Calculated properties

Formula  Symmetry  Case  Theory  Remark  Result  expt.
tetragonal Rb4OBr2(100)  I4/mmm  8.1 Å film  DFT (r2SCAN)  -  surface energy 0.2 J/m2  -
Hf2CrN3  Immm  -  DFT-PBEsol  -  energy of formation -1.4 eV/atom  -
monoclinic Pt4CuGa(100)  C2/m  5.5 Å film  vdW-DF2  -  work function 5.6 eV  -
NiGa2O4  Imma  P substituting for O (next to 3 Ga and 1 Ni), 1 in 16  r2SCAN+rVV10  not the ground state  net spin moment of the cell 7 μB; largest spin moment on one atom 1.683 μB  -
tetragonal La2Ni3AuAs4  P-4m2  neutral Au monovacancy, 40-atom cell, from the pure elements  DFT-PBEsol  -  defect formation energy 0.0 eV  -
chalcopyrite CdSnAs2  -  -  hybrid DFT (HSE06)  -  calculated widest gap near the Fermi level 0.368 eV; calculated gap between filled and empty levels 0.368 eV  band gap = 0.26 eV (chalcopyrite, 298 K)
tetragonal LaYGa2  P4/mmm  neutral La monovacancy, 32-atom cell  DFT (r2SCAN)  -  density of states within about 0.4 eV of the Fermi level 0.539 states/eV per atom  -
Fe2NiAs  I-4  -  optB88-vdW  -  density of states within about 0.4 eV of the Fermi level 0.834 states/eV per atom; spin polarisation near the Fermi level -33.98 %; largest spin moment on one atom 2.342 μB  -
Mo6PtGa  Pm-3  neutral Mo-on-Ga antisite, 32-atom cell, from the pure elements  hybrid DFT (HSE06)  doubtful: it includes the strain energy of another functional's geometry  defect formation energy 1.6 eV  -
Ca2CdSbBi  Cmc21  (100) surface, 7.0 Å film  DFT-PBEsol  -  mean distance to the nearest neighbour 2.968 Å; distance between the film's outermost nuclei 5.506 Å; shortest distance between two atoms 2.772 Å  -
rhombohedral TlSbO3  R-3  neutral O monovacancy, 30-atom cell  DFT (r2SCAN)  -  mean outward shift of the defect site's first shell of neighbours -0.060 Å; largest shift of a host atom 0.210 Å  -
La2Sn2O7  Fd-3m  Sc substituting for Sn, 1 in 8  r2SCAN+D3(BJ)-ATM  doubtful: it includes the strain energy of another functional's geometry  substitution energy -2.4 eV  -
PtNiZn3  C2/c  -  r2SCAN+rVV10  -  volume 13 Å³/atom  -
tetragonal Cu3Zn  I4/mmm  substitutional Cd impurity at the Zn site, 1 in 9  HSEsol  -  density of states within about 0.4 eV of the Fermi level 0.221 states/eV per atom  -
Sc3Te2S2  C2/m  (010) surface, 9.4 Å film  DFT (r2SCAN)  -  mean distance to the nearest neighbour 2.593 Å; distance between the film's outermost nuclei 8.479 Å; shortest distance between two atoms 2.474 Å  -
monoclinic Pd3Ni2(001)  C2/c  8.6 Å film  DFT (r2SCAN)  -  surface energy 1.5 J/m2  -